Simulation summary

| compound | space group | system | method | remark | formation energy [eV] |
|---|---|---|---|---|---|
| KRuTeO6 | P312 | neutral Ru interstitial, 27-atom cell, from the pure elements | SevenNet-0 (machine-learned potential) | not the ground state | -0.39 |
| tetragonal PdRh$_2$Zn$_9$ | P4/mmm | neutral Pd vacancy ($\mathrm{V_{Pd}}$), vs. pure elements, 48 atoms/cell | r²SCAN | - | 1.34 |
| rhombohedral CdS$_3$Zn$_2$ | R3m | neutral Zn vacancy ($\mathrm{V_{Zn}}$) (site 1 of 2), vs. pure elements, 24 atoms/cell | LDA | doubtful: it includes the strain energy of another functional's geometry | 4.24 |
| tetragonal CSi$_{11}$ | P-4m2 | neutral C vacancy ($\mathrm{V_{C}}$), supercell of 48 atoms, under silicon-rich conditions | LDA | doubtful: it includes the strain energy of another functional's geometry | 2.06 |
| GaAlAsSb | R3m | neutral As-on-Sb antisite (next to 1 Al and 3 Ga), 32-atom cell, from the pure elements | HSE | doubtful: it includes the strain energy of another functional's geometry | -0.51 |
| triclinic ordered CdS$_{0.5}$Se$_{0.5}$ | P-1 | neutral Cd vacancy ($\mathrm{V_{Cd}}$) (next to 2 S and 4 Se), vs. pure elements, 36 atoms/cell | WC | doubtful: it includes the strain energy of another functional's geometry | 2.11 |
| monoclinic Mo$_2$N$_3$ | Cm | neutral Mo vacancy ($\mathrm{V_{Mo}}$) (site 1 of 3), supercell of 30 atoms, under nitrogen-rich conditions | r²SCAN | doubtful | 5.26 |
| rhombohedral Pt$_3$RhSb$_8$ | R-3 | neutral Sb vacancy ($\mathrm{V_{Sb}}$) (next to 3 Pt and 1 Sb), vs. pure elements, 24 atoms/cell | r²SCAN | - | 2.73 |
| cubic CoK$_2$N$_6$NaO$_{12}$ | Fm-3 | neutral Co antisite on the N site ($\mathrm{Co_{N}}$), vs. pure elements, 44 atoms/cell | optB88-vdW | doubtful: it includes the strain energy of another functional's geometry | 0.94 |
| hexagonal C$_2$Sc$_4$SeSn | P-6m2 | neutral C vacancy ($\mathrm{V_{C}}$), vs. pure elements, 32 atoms/cell | HSE | doubtful: it includes the strain energy of another functional's geometry | 2.02 |
| orthorhombic AsNi$_2$Y$_5$ | Fmmm | neutral As interstitial ($\mathrm{As_{i}}$), vs. pure elements, 32 atoms/cell | PET-MAD-S 1.6 (machine-learned potential) | - | -1.97 |
| orthorhombic AuNi$_5$Sn$_2$ | Ama2 | neutral Au vacancy ($\mathrm{V_{Au}}$), vs. pure elements, 48 atoms/cell | PET-OMAD-S (machine-learned potential) | - | 0.29 |
| AlF$_7$MgNa$_2$ weberite | - | neutral F vacancy ($\mathrm{V_{F}}$) (next to 1 Al and 1 Mg), vs. pure elements, 44 atoms/cell | r2SCAN+rVV10 | - | 7.10 |
| hexagonal Mg$_6$Y$_2$Zr | P6/mmm | neutral H interstitial defect ($\mathrm{H_{i}}$), vs. pure elements, 27 atoms/cell | MS-B86bl | doubtful: it includes the strain energy of another functional's geometry | -0.49 |
| monoclinic CInZr$_3$ | C2/m | neutral Zr vacancy ($\mathrm{V_{Zr}}$) (14-fold site), vs. pure elements, 30 atoms/cell | PET-OMAD-S (machine-learned potential) | - | 2.46 |
| CF$_2$Ti$_2$ | - | neutral Ti vacancy ($\mathrm{V_{Ti}}$) in a sheet, vs. pure elements, 45 atoms/cell | r²SCAN | doubtful | 3.36 |
| trigonal C$_3$Nb$_3$TaV$_2$ | P3m1 | neutral Nb antisite on the Ta site ($\mathrm{Nb_{Ta}}$), vs. pure elements, 36 atoms/cell | GGA-PBEsol | - | 0.18 |
| hexagonal CSiV$_2$ | P6$_3$/mmc | neutral Si antisite on the vanadium site ($\mathrm{Si_{V}}$), vs. pure elements, 32 atoms/cell | optB86b-vdW | doubtful: it includes the strain energy of another functional's geometry | 3.48 |
| tetragonal C$_4$Mo$_3$Ta$_3$ | P4mm | neutral Ta vacancy ($\mathrm{V_{Ta}}$) (site 2 of 3), vs. pure elements, 40 atoms/cell | WC | doubtful: it includes the strain energy of another functional's geometry | 4.53 |
| ThOHCl | R-3m | neutral Cl vacancy, 32-atom cell, from the pure elements | LDA | doubtful: it includes the strain energy of another functional's geometry | 4.47 |
| orthorhombic Au$_5$Ca$_6$Cu | Cmmm | neutral Cu interstitial ($\mathrm{Cu_{i}}$), vs. pure elements, 36 atoms/cell | WC | doubtful: it includes the strain energy of another functional's geometry | 1.04 |
| orthorhombic GeIrTi | Pnma | neutral C interstitial defect ($\mathrm{C_{i}}$), vs. pure elements, 24 atoms/cell | r2SCAN+SOC | doubtful: it includes the strain energy of another functional's geometry | 1.63 |
| tetragonal AgPt$_6$W | P4/mmm | neutral Pt vacancy ($\mathrm{V_{Pt}}$) (next to 8 Pt and 4 W), vs. pure elements, 32 atoms/cell | MS-B86bl | - | 1.56 |
| orthorhombic CdK$_2$Sn | Cmcm | neutral Sn interstitial ($\mathrm{Sn_{i}}$), vs. pure elements, 32 atoms/cell | r²SCAN | - | 1.15 |
| AlGaSe$_3$ | - | neutral Se vacancy ($\mathrm{V_{Se}}$) (next to 2 Al and 1 Ga) in a sheet, vs. pure elements, 60 atoms/cell | MACE-MPA-0 (machine-learned potential) | - | 2.18 |
| trigonal ordered InP$_{0.5}$As$_{0.5}$ | P3m1 | neutral In antisite on the As site ($\mathrm{In_{As}}$), vs. pure elements, 36 atoms/cell | r²SCAN | - | 0.28 |
| monoclinic sodium manganate(VII) | P2$_1$/c | neutral Na vacancy ($\mathrm{V_{Na}}$), vs. pure elements, 24 atoms/cell | MS-B86bl | doubtful: it includes the strain energy of another functional's geometry | 5.24 |
| Ti9VSi6 | P312 | neutral Ti vacancy (site 2 of 4), 32-atom cell, from the pure elements | HSE | doubtful: it includes the strain energy of another functional's geometry | 3.00 |
| Mg3CdZn2S6 | Cm | neutral Mg vacancy (site 2 of 3), 36-atom cell, from the pure elements | HSE | doubtful: it includes the strain energy of another functional's geometry | 6.82 |
| orthorhombic AsP$_2$Rb$_2$ | Fmmm | neutral P vacancy ($\mathrm{V_{P}}$), vs. pure elements, 30 atoms/cell | LDA | doubtful: it includes the strain energy of another functional's geometry | 1.31 |
| monoclinic Cu$_3$Ni$_2$Y$_2$ | C2/m | neutral Cu vacancy ($\mathrm{V_{Cu}}$) (6-fold site), vs. pure elements, 28 atoms/cell | GGA-PBEsol | - | 1.53 |
| orthorhombic ordered Sc$_{0.5}$In$_{0.5}$N | Pmmm | neutral N vacancy ($\mathrm{V_{N}}$) (next to 6 In), vs. pure elements, 24 atoms/cell | HSE | doubtful: it includes the strain energy of another functional's geometry | 2.13 |